Simulation summary

## orthorhombic Ni3SbSn2(100) slab in Cmcm, 5.9 Å thick film
DFT-HSE06 results
theoretical band gap: 0.00 eV

## cubic AsCu3S4 in P-43m, substitutional Ti impurity at the Cu site, 1-in-12 replacement
DFT-PBEsol results
substitution energy: -2.22 eV

## tetragonal Cl5Cs2NbSe in I4mm, substitutional S impurity at the Se site, 1-in-4 replacement
DFT-r2SCAN results
substitution energy: -0.38 eV

## tetragonal CoGeLaN(100) slab in P4/nmm, 7.6 Å thick film
PBEsol+DMFT results
largest lasting moment of a d shell in the paramagnet: 0.515 μB
largest instantaneous moment of a d shell: 1.443 μB
mass enhancement of the quasiparticles: 1.679

## monoclinic Hf2Ni2Si3 in P21/m
DFT-HSE06 results
density of states within about 0.4 eV of the Fermi level: 0.276 states/eV per atom

## PtS2Se2Sn, neutral Se vacancy (next to 1 Pt and 2 Sn) in a sheet, 36-atom supercell
HISS+SOC results
remark: doubtful
ionization potential: 6.38 eV

## Hf3Zr3GeSi2 in P-62m
r2SCAN+rVV10 results
remark: doubtful: it includes the strain energy of another functional's geometry
formation energy: -0.69 eV/atom

## tetragonal SSb4Sc5 in I4/mmm
PET-MAD-S 1.6 (machine-learned potential) results
volume: 24.1 Å³/atom

## CrB-type BTa, substitutional Cl impurity at the B site, with 25% chlorine
DFT (LDA) results
density of states within about 0.4 eV of the Fermi level: 0.385 states/eV per atom

## trigonal Ge9Pd25 in P-3
DFT-HSE06 results
density of states within about 0.4 eV of the Fermi level: 0.328 states/eV per atom

## orthorhombic Ba2Ge3PdZn4 in C222, substitutional Ga impurity at the Zn site (site 1 of 3), 1-in-12 replacement
DFT (LDA) results
remark: doubtful: it includes the strain energy of another functional's geometry
substitution energy: -0.21 eV

## tetragonal AlFe3(100) slab in I4/mmm, 8.0 Å thick film
SevenNet-0 (machine-learned potential) results
surface energy: 1.83 J/m2

## tetragonal Al2MgSe4 in I-4, substitutional As impurity at the Se site, 1-in-20 replacement
DFT-PBEsol results
net spin moment of the cell: 1 μB
largest spin moment on one atom: 0.383 μB

## triclinic ordered In0.375Ga0.625Se0.5S0.5 in P1, substitutional P impurity at the S site (site 2 of 4), 1-in-8 replacement
HSE06+D3(BJ) results
remark: doubtful
net spin moment of the cell: 0.500 μB
largest spin moment on one atom: 0.159 μB

## monoclinic ordered In0.5Ga0.5P0.25As0.75 in C2, neutral As vacancy (site 1 of 2), 32-atom cell, chemical potentials of the pure elements
DFT-r2SCAN results
formation energy: 3.01 eV

## Hf2Pt12AlGa in I4/mmm
TM results
formation energy: -0.84 eV/atom

## CoFe2Se4 in C2/m, (010) surface, 8.7 Å film
DFT-PBEsol results
magnetic moment: 0.43 μB/atom

## MoInF6 in R-3
DFT-HSE06 results
theoretical widest gap near the Fermi level: 3.338 eV
theoretical gap between filled and empty levels: 3.338 eV
largest spin moment on one atom: 2.019 μB

## tetragonal CaNO2Ta in I4/mcm
SOGGA results
hole mass (harmonic mean over directions): 0.393 m_e

## orthorhombic CrNb5 in Cmmm
DFT-r2SCAN results
lattice constant a: 4.691 Å
lattice constant b: 13.39 Å
lattice constant c: 3.240 Å
density: 8.431 g/cm³
mean distance to the nearest neighbour: 2.693 Å
shortest distance between two atoms: 2.644 Å

## NbSe5 in Cmcm, sheet, 3 layers
HSE06+D3(BJ) results
density of states within about 0.2 eV of the Fermi level: 0.229 states/eV per atom

## orthorhombic Ge6Mo2W(100) slab in Fmmm, 4.7 Å thick film
DFT-r2SCAN results
density of states within about 0.2 eV of the Fermi level: 0.714 states/eV per atom

## tetragonal CuO in P42/mmc, substitutional W impurity at the Cu site, 1-in-16 replacement
DFT-PBEsol results
substitution energy: -0.53 eV

## SbAsTe3 in Pnma, sheet, 1 layer
rVV10 results
theoretical smallest direct gap: 0.865 eV

## RhPdAs in P4/nmm, (100) surface, 7.7 Å film
DFT-r2SCAN results
work function: 4.63 eV

## monoclinic Cu2F2H3KO8P2 in C2/m, neutral P vacancy, 36-atom cell, chemical potentials of the pure elements
SevenNet-l3i5 (machine-learned potential) results
formation energy: 9.95 eV

## LaPtAs in I41md, (110) surface, 5.9 Å film
r2SCAN+SOC results
electron affinity: 3.32 eV

## monoclinic AlGaIn4Sb6 in C2, substitutional Sn impurity at the In site (site 1 of 4), 1-in-12 replacement
DFT-r2SCAN results
lattice constant a: 8.141 Å
lattice constant b: 24.44 Å
lattice constant c: 3.184 Å
mean distance from the doped site to its 6 nearest neighbours: 3.078 Å
change in volume per atom: 0.299 %

## hexagonal BaIr(11-20) slab in P63/mmc, 7.9 Å thick film
BEEF-vdW results
remark: doubtful: it includes the strain energy of another functional's geometry
surface energy: 0.82 J/m2

## C15 Co2Nb in Fd-3m, substitutional Be impurity at the Co site, 1-in-16 replacement
rev-vdW-DF2 results
density of states within about 0.4 eV of the Fermi level: 1.451 states/eV per atom

## TlNiGaF6 in P312, (11-20) surface, 5.2 Å film
DFT-HSE06 results
electron affinity: 2.30 eV

## monoclinic CoHf2Sn(100) slab in P21/m, 10.9 Å thick film
DFT-HSE06 results
theoretical band gap: 0.00 eV